Calculated properties

Within r²SCAN on HSE06 geometries, a substitutional Ni impurity at the Al site in corundum (Al<sub>2</sub>O<sub>3</sub>) (charge -2, spin 1/2, about C1 symmetry, nucleus: O with 3 Al at 1.77 to 1.87 Å, 2.37 Å from the atom with the most spin) is found to have a ¹⁷O nuclear quadrupole coupling e²Qq/h of 2.92 MHz and an integrated spin magnetization in the atom's Voronoi volume of 0.002 electrons.